Simulation summary

Crystal	Space group	System	Theory	Remark	Result
TaCo	Pm-3m	-	DFT-r2SCAN	not the ground state	volume 14.5 Å³/atom
SiSSe	C2/m	at 1 GPa	HSE06+D3	-	volume 25.6 Å³/atom
orthorhombic NaKTl2Br4	Cmmm, orthorhombic	-	DFT-HSE06	-	calculated band gap 2.98 eV
orthorhombic TiRu2RhAl2	Cmmm, orthorhombic	-	DFT-r2SCAN	-	longest distance from Ru to its first shell of neighbours 2.622 Å
rhombohedral NaRuF6	R-3, rhombohedral	-0.5% biaxial strain in the (0001) plane	r2SCANh	-	magnetic moment 0.38 μB/atom
rhombohedral scandium(III) sulfide (Sc2S3)	R-3, rhombohedral	at 1 GPa	DFT-PBEsol	-	volume 20.7 Å³/atom
tetragonal Ba2CrNbS4O2	I4/mmm, tetragonal	-	DFT-HSE06	not the ground state; doubtful: the cell and its end members may not have kept one structure	energy of mixing from Ba2CrNbO6 and Ba2CrNbS6 in the Fm-3m structure 41.70 meV/atom
tetragonal Sr3Ca2Bi2O2	P-4m2, tetragonal	-	r2SCAN0	doubtful: the cell and its end members may not have kept one structure	energy of mixing from Sr5Bi2O2 and Ca5Bi2O2 in the P4/mmm structure 33.14 meV/atom